DFT results

With PET-OMat-S (machine-learned potential), we obtain for Cs2CaMg2Te4 (C2/m) a volume per atom of 39.2 A^3/atom.
With DFT-r2SCAN, we obtain for TaRh3Co3Al (Amm2) (+0.75% shear strain between [001] and [010]) a mean distance to the closest neighbouring atom of 2.554 Å, a shortest Al–X distance (X in the first shell) of 2.557 Å and a maximum distance from Al to its first-shell neighbors of 2.750 Å.
Calculations on SiCAs2 (Pmn2_1) with PBEsol+D3(BJ) yield an electronic density of states near the Fermi level (within about 0.2 eV) of 0.086 states/eV per atom.
With SevenNet-l3i5 (machine-learned potential), we obtain for Ta4C3 (R-3m) (with the lattice vectors of Hf4C3) a bulk modulus B_0 of 147 GPa.
Calculations on Sc4In3N7 (I4/mmm) (at 3 gigapascals) with DFT-r2SCAN yield an electron band mass of 0.34 mₑ.
Calculations on PtCo3Al4 (P4/mmm) (+1.5% uniaxial strain along [110]) with DFT (LDA) yield a volume per atom of 11.8 A^3/atom.
Calculations on Bi2InS4I (C2/m) ((001)-plane biaxial strain: +3%) with DFT-r2SCAN yield an electron band mass of 0.39 mₑ.
Calculations on Nb2MoO8 (Cmm2) (at 2.5 gigapascals) with DFT-r2SCAN yield a volume per atom of 13.8 A^3/atom.
Calculations on Ca4MgTe5 (R-3m) with DFT-HSE06 yield a cell length a of 4.445 Å, a unit cell dimension c of 54.59 Å, a mass density of 4.387 g/cm^3, a mean distance to the closest neighbouring atom of 3.129 Å, a shortest Te–X distance (X in the first shell) of 3.028 Å and a maximum distance from Te to its first-shell neighbors of 3.193 Å.
With DFT-PBEsol, we obtain for Sn2Si6C7Ge (R3m) a heat of formation of 0.26 eV per atom.
Calculations on NiTi2S4 (C2/m) with MACE-MPA-0 (machine-learned potential) yield a bulk modulus B_0 of 92 GPa.
With DFT-r2SCAN, we obtain for ordered CuIn0.5Ga0.5O2 (P-6m2) (remark: doubtful) a hole effective mass m_h* harmonically averaged over directions of 3.191 mₑ.
With MACE-MPA-0 (machine-learned potential), we obtain for LaYMn2Al6 (Fm-3m) a bulk modulus B_0 of 91 GPa.
Calculations on SiI3 (R-3) with rev-vdW-DF2 yield a bulk modulus B_0 of 8 GPa.
Calculations on Ti3CrSe8 (P-3m1) with TM yield an electronic density of states near the Fermi level (within about 0.4 eV) of 0.321 states/eV per atom, a spin polarization around the Fermi energy of 37.17 % and a maximum site-projected spin moment of 2.676 μ_B.
With rev-vdW-DF2, we obtain for SnS2 (P6_3/mmc) a volume per atom of 22.5 A^3/atom.